Computed values

[r2SCAN] hafnium palladium germanide (HfPd7Ge2) (#139): mean Bader charge (Hf) = 1.87 e, mean Bader charge (Pd) = -0.40 e, mean Bader charge (Ge) = 0.46 e